Calculated properties

* Mg4B6O13 (space group I-43m): r2SCAN average Bader volume of Mg 5.2 Å³, average Bader volume of B 1.1 Å³, average Bader volume of O 14.0 Å³